CdGeAs2 (R3m), at 12 GPa by TPSS => calculated band gap 0.0 eV; vs experiment: CdGeAs2 (phase not stated) at ambient pressure: band gap = 0.53 eV (crystalline state, from electrical measurements)
NaSbO₃ (P4/mbm) by BLYP => calculated band gap 0.9 eV; vs experiment: NaSbO3 (ilmenite, R-3): band gap = 3.6 eV
Ga₄PAsSb₂ (P3m1), on the lattice of In4PAsSb2 by LDA => calculated band gap 0.0 eV
ZnCu₆Ge (P6̄m2), -0.8% biaxial strain in the (0001) plane by LDA => calculated band gap 0.0 eV
Bi₂Te₂S, freestanding sheet, +2% biaxial strain in its plane by PBE => calculated band gap 0.8 eV
Sn₇S₂Se₅ (R3̄m) by PBE => calculated band gap 0.0 eV
HfGeSi₂O₈ (I4̄m2), -0.8% biaxial strain in the (001) plane by PBE0@PBE => calculated band gap 3.7 eV
TiHfSrBaO₆ (P4/nmm), -2.25% biaxial strain in the (001) plane by PBEsol => calculated band gap 1.8 eV